Simulation summary

CuInP$_{2}$S$_{6}$-type monolayer of AgSbP$_{2}$S$_{6}$, structure relaxed starting from a polar configuration by GGA-PBEsol (remark: the same calculation in r2SCAN+rVV10 missed its lab check; another form is lower than the polar one) → z of the mobile cation relative to the layer's middle 0.283 Å